Ti₃Pd₅ in Ibam, orthorhombic
functional: r2SCAN meta-GGA
average DOS within approximately ±0.4 eV of the Fermi level: 0.710 states/eV per atom

Mo3Cr in P4/mmm
functional: vdW-DF3-opt2
average vF: 4.172 10⁵ m/s

Ru₂IrSi₃ in P4/mmm, tetragonal, neutral vacancy on the iridium sublattice (V_{Ir}), supercell size: 24 atoms, reference: pure elements
functional: PET-MAD-S 1.6 (machine-learned potential)
defect formation enthalpy ΔHf: 0.9 eV

W₅Mo₃ in Pmm2, orthorhombic, neutral interstitial oxygen (Oᵢ), 32-atom simulation cell
functional: HSE06 hybrid DFT
average DOS within approximately ±0.4 eV of the Fermi level: 0.395 states/eV per atom